Calculated properties

At the HSE06 level, Zr-site Ca neighboring Zr-site La in monoclinic ZrO2 in P21/c (remark: the host may rearrange around Ca_Zr–La_Zr(0)) shows a net spin moment (charge 0) of 1 μB.
At the HSE06 level, Si-site As neighboring Si-site B in α-quartz SiO2 in P3221 (remark: the host may rearrange around As_Si–B_Si(-2)) shows a net spin moment (charge -2) of 0 μB.
At the HSE06 level, Hf-site Ba neighboring Hf-site Sc in baddeleyite-type HfO2 (remark: the host may rearrange around Ba_Hf–Sc_Hf(0)) shows a net spin moment (charge 0) of 1 μB.
At the HSE06 level, Al-site C neighboring Al-site Mg in sapphire (Al2O3) (remark: another spin is within 0.1 eV) shows a net spin moment (charge +3) of 3 μB.
At the HSE06 level, C-site O neighboring a N interstitial in 4H-SiC in P63mc (remark: O_C–N_i(+1) can rearrange into a lower defect; O_C–N_i can rearrange into a lower defect) shows a net spin moment (charge +1) of 0 μB.
At the HSE06 level, N-site S neighboring Al-site Y in AlN shows a net spin moment (charge +1) of 0 μB and a net spin moment (charge 0) of 1 μB.
According to HSE06, In-site Hf neighboring a vacant Zn site in ZnGaInO4 in P2/m (ordered mixed crystal) has a net spin moment (charge -1) of 0 μB.
According to HSE06, N-site As neighboring a Be interstitial in GaN has a net spin moment (charge +2) of 0 μB.